Computed values

Compound & Case & Method & Remark & Result \\
\hline
α-cristobalite SiO2(101) surface with 4.9 single silanols/nm² & etch step (*O)SiF3 + NH3(g) → *OH + SiF3(NH2)(g) (NH3 breaking the last Si-O back bond; once the site has reacted with 2 HF), 1.63 nm² supercell & r2SCAN+rVV10 & this method missed its lab check on barriers; a higher saddle may lie on the way; a lower path may exist & Ea (from the adsorbed state) 1.59 eV; transition-state energy minus the sum of the isolated reactant energies 0.62 eV; E(TS) − E(adsorbed products) 0.72 eV; overall activation barrier including desorption (largest uphill energy difference from any state to a later one) 1.63 eV \\
otherwise Cl-passivated Si(001)-2×1 surface & reaction GaCl3(g) → GaCl2* + Cl* (dissociative adsorption) at the two atoms of one dimer (bare Si and bare Si), surface cell area 2.36 nm² & RPBE//r2SCAN+rVV10 & r2SCAN+rVV10 missed its lab check on barriers; the saddle may be that of another motion & Ea from the adsorbed state 0.23 eV; ΔE‡ measured from the infinitely separated reactants 0.15 eV; reverse barrier 1.40 eV \\